Computed values

According to rev-vdW-DF2, a neutral Se-on-W antisite (Se_W) (site 2 of 2) in TaW2MoSe8 in Cm (periodic cell with 24 atoms) has a density of states within about 0.4 eV of the Fermi level of 0.239 states/eV per atom.